DFT results

Q: What does r2SCAN+rVV10 give for a Cl atom (bonded to Al; accepting an H bond from O; one of 3 alike) of intact adsorbed AlCl3 on AlN(10-10) with one OH adsorbed at each top-layer Al site and one H at each top-layer N site (surface coverage 1.08 nm⁻²) (remark: the surface is metastable, as it has a lower form; a bond of the surface opens)?
A: The bond length Cl-Al is 2.15 Å, the hydrogen-bond length from H to its acceptor (accepted from O) is 2.29 Å and the height above the adsorbate-free surface's top heavy atom is 2.3 Å.